First-principles data

RbAs in Cmcm | DFT (r2SCAN) (remark: doubtful: the k-mesh, or the interpolation on it, may be too coarse) | Fermi velocity averaged over the Fermi surface 4.519 10⁵ m/s
La2YCd in P4/mmm | HSE12+SOC | Fermi velocity averaged over the Fermi surface 2.912 10⁵ m/s
TiNbMoCo in F-43m | DFT (PBEsol) (remark: doubtful) | Fermi velocity averaged over the Fermi surface 3.071 10⁵ m/s
InGa2Sn in Fm-3m | AM05 | Fermi velocity averaged over the Fermi surface 12.88 10⁵ m/s
Au2CdZn in P4/mmm | DFT (r2SCAN) (remark: doubtful) | Fermi velocity averaged over the Fermi surface 12.94 10⁵ m/s
Au2CuZn in P4/mmm | PBEsol+SOC (remark: doubtful) | Fermi velocity averaged over the Fermi surface 10.90 10⁵ m/s
Mn2FeGa in F-43m, -3% (001) biaxial strain | DFT (r2SCAN) | Fermi velocity averaged over the Fermi surface 2.472 10⁵ m/s | largest atomic spin magnetic moment 3.345 μ_B
Sc2TeS in R3m, +1% biaxial strain in the (11-20) plane | BEEF-vdW | Fermi velocity averaged over the Fermi surface 2.602 10⁵ m/s | E(ε) − E(0) 2.000 meV/atom | average in-plane stress (tensile positive) 1.549 GPa
RuPdGa2 in P4/mmm | LDA (VWN) (remark: doubtful) | Fermi velocity averaged over the Fermi surface 5.308 10⁵ m/s
Mg3Ca in Pm-3m | hybrid DFT (HSE06) (remark: doubtful) | Fermi velocity averaged over the Fermi surface 9.332 10⁵ m/s
L12 PtPd3 in Pm-3m, -3% (001) biaxial strain | DFT-LDA (remark: doubtful) | Fermi velocity averaged over the Fermi surface 2.605 10⁵ m/s
LaEr2Tl in P4/mmm | DFT (PBEsol) | Fermi velocity averaged over the Fermi surface 0.800 10⁵ m/s | spin polarization near the Fermi level -77.82 % | largest atomic spin magnetic moment 2.460 μ_B